Computed values

| Crystal | System | Method | Remark | Result |
|---|---|---|---|---|
| aminated monoclinic HfO2(001), with 3.8 bridging NH2 and 3.8 bridging OH per nm², then modified (added HCl: 5.7 per nm²) | recoil ejection of NH4 from the surface, NH₄ launched outward along the normal with 1.122 eV, all its atoms at one velocity, no covalent anchoring, N sitting 0.54 Å lower than the highest atom, cell area 1.06 nm², 0 K, one run | r2SCAN molecular dynamics | may be off, as the trajectory didn't conserve energy well | θ of ejected NH₃(ClH) (from the normal, on clearing the surface) 18 °; lateral KE of the ejected NH₃(ClH) as it comes clear 0.02 eV; KE_rot + KE_vib of NH₃(ClH) as it clears the surface 0.15 eV; total kinetic energy of the slab atoms at the moment the NH₃(ClH) comes clear 0.05 eV; maximum displacement magnitude among slab atoms when the NH₃(ClH) has just cleared the surface 0.58 Å |
| α-quartz SiO2(10-10) with 7.6 vicinal silanols per nm² | recoil ejection of Si(OH) from the surface, kick along the outward normal to the group Si(OH) as a whole, which has 3 Si-O bonds to the surface and whose Si lies 1.35 Å below the highest atom, 1.31 nm² cell at 0 K, one trajectory after a recoil of 26.13 eV | r2SCAN molecular dynamics | - | θ of ejected SiO(OH) (from the normal, on clearing the surface) 51 °; lateral KE of the ejected SiO(OH) as it comes clear 1.17 eV; KE_rot + KE_vib of SiO(OH) as it clears the surface 1.25 eV; total kinetic energy of the slab atoms at the moment the SiO(OH) comes clear 4.93 eV; maximum displacement magnitude among slab atoms when the SiO(OH) has just cleared the surface 1.97 Å |